{"compound": "oxidative attack of aqueous HO2⁻ on the Ge–Si bond of the GeH(GeH3)2–SiH3 cluster model of SiGe", "system": "3 further explicit waters, etchant at 1 mol/L, multistep oxidation", "method": "r2SCAN-D4/SMD//B3LYP-D4", "remark": "this method missed its lab check", "Gibbs free energy of TS2 (Ge–Si bond cleavage) relative to the separated reactants at 25 °C [kJ/mol]": 25.3}